- quartz (silicon dioxide) (P3221), fluorine-fluorine pair (F_O–F_O), charge +1, spin 1/2, about C1 symmetry, nucleus: F with 2 Si at 1.68 to 1.86 Å, part of the defect, 4.56 Å from the atom with the most spin: DD-PBE0 on HSE06 geometries (remark: this charge is never the stable one) isotropic ¹⁹F hyperfine coupling a 9.71 MHz, axial ¹⁹F hyperfine coupling b (A∥ = a + 2b) 2.09 MHz, net spin on the atom (in its Voronoi cell) 0.001 electrons